Calculated properties

We ran PBEsol on HSE06 geometries on the H–Ta complex (H_{i}–Ta_{Hf}) in ordered Hf0.5Zr0.5O2 (space group Pc) (polar orthorhombic phase, Hf and Zr in alternate (001) planes, charge -1, spin 1/2, about C1 symmetry, nucleus: O with 1 Ta at 2.12 Å, 2 Zr at 2.19 to 2.23 Å and 1 Hf at 2.26 Å, 2.12 Å from the atom with the most spin) and found that its isotropic hyperfine interaction with the oxygen-17 nucleus is 1.01 MHz, its axial component of the ¹⁷O hyperfine tensor, (A∥ − A_iso)/2 is -4.23 MHz, its CQ(¹⁷O) is 1.63 MHz and its Voronoi spin population of the atom is 0.038 electrons.
We ran HSE06 on the Ge–C complex (Ge_{Zr}–C_{O}) in monoclinic ZrO2 (charge +1, spin 1/2, on the O site with 4 Zr at a mean 2.21 Å, about C1 symmetry, nucleus: O with 3 Zr at 2.09 to 2.18 Å, 2.73 Å from the atom with the most spin) (remark: this charge is never the stable one) and found that its isotropic hyperfine interaction with the oxygen-17 nucleus is -10.8 MHz, its axial component of the ¹⁷O hyperfine tensor, (A∥ − A_iso)/2 is -3.07 MHz, its CQ(¹⁷O) is -1.11 MHz, its ηQ is 0.49, its Voronoi spin population of the atom is 0.020 electrons and its l = 0 projected spin population in the atom's PAW sphere is 0.001 electrons.
We ran r²SCAN on HSE06 geometries on Y on Al's site next to Y on Al's site in alpha-Al2O3 (space group R-3c) (charge -1, spin 1/2, about C1 symmetry, nucleus: O with 3 Al at 1.79 to 1.97 Å and 1 Y at 2.11 Å, 3.25 Å from the atom with the most spin) (remark: in a test radical the isotropic part was over 25% off the all-electron value) and found that its isotropic hyperfine interaction with the oxygen-17 nucleus is -70.2 MHz and its axial component of the ¹⁷O hyperfine tensor, (A∥ − A_iso)/2 is -8.08 MHz.
We ran DD-PBE0 on HSE06 geometries on the La–F complex (La_{Hf}–F_{O}) in ferroelectric orthorhombic HfO2 (charge +1, spin 1/2, on the O site with 3 Hf at a mean 2.10 Å, about C1 symmetry, nucleus: O with 1 O at 2.07 Å and 4 Hf at 2.19 to 2.33 Å, 2.07 Å from the atom with the most spin) (remark: a lower, rearranged state exists; the electron may be partly the host's own) and found that its isotropic hyperfine interaction with the oxygen-17 nucleus is -68.0 MHz, its axial component of the ¹⁷O hyperfine tensor, (A∥ − A_iso)/2 is -65.7 MHz, its CQ(¹⁷O) is -6.38 MHz and its Voronoi spin population of the atom is 0.400 electrons.
We ran r²SCAN on HSE06 geometries on the Hf–Hf complex (Hf_{Si}–Hf_{Si}) in alpha-quartz SiO2 (charge +1, spin 1/2, about C1 symmetry, nucleus: O with 1 Si at 1.61 Å and 1 Hf at 1.90 Å, 2.51 Å from the atom with the most spin) (remark: in a test radical the isotropic part was over 25% off the all-electron value) and found that its isotropic hyperfine interaction with the oxygen-17 nucleus is -9.64 MHz and its axial component of the ¹⁷O hyperfine tensor, (A∥ − A_iso)/2 is -11.1 MHz.
When Rh on Mg's site in MgO (space group Fm-3m) (charge +2, spin 1/2, about D4h symmetry, nucleus: O with 1 Rh at 2.04 Å and 5 Mg at 2.13 to 2.22 Å, 2.04 Å from the atom with the most spin, mean of 2 alike) is calculated with r²SCAN on HSE06 geometries (remark: in a test radical the isotropic part was over 25% off the all-electron value), the isotropic hyperfine interaction with the oxygen-17 nucleus is -0.15 MHz and the axial component of the ¹⁷O hyperfine tensor, (A∥ − A_iso)/2 is 1.07 MHz.
We ran PBEsol on HSE06 geometries on Fe on Ga's site next to In on Ga's site in beta-Ga2O3 (space group C2/m) (charge +1, spin 2, on the Ga site with 6 O at a mean 2.00 Å and the Ga site with 6 O at a mean 2.00 Å, about C1 symmetry, nucleus: O with 3 Ga at 1.86 to 2.07 Å and 1 Fe at 2.10 Å, 2.1 Å from the atom with the most spin) (remark: the ground state is unsure) and found that its isotropic hyperfine interaction with the oxygen-17 nucleus is -12.8 MHz, its axial component of the ¹⁷O hyperfine tensor, (A∥ − A_iso)/2 is -4.49 MHz, its CQ(¹⁷O) is -2.43 MHz and its Voronoi spin population of the atom is 0.110 electrons.